Simulation summary

HSE gives NaRb2NF6 (space group Fm-3m) a formation energy of -1.46 eV per atom.
r²SCAN predicts that Ag3Te6BrCl2 (space group P1) (remark: doubtful: it includes the strain energy of another functional's geometry) has a formation energy of -0.22 eV per atom.
GGA-PBEsol gives NaMnO2 (space group P2/c) a formation energy of -1.78 eV per atom.
PET-OMat-S (machine-learned potential) gives Ga2Zn2Y (space group I4/mmm) a formation energy of -0.41 eV per atom.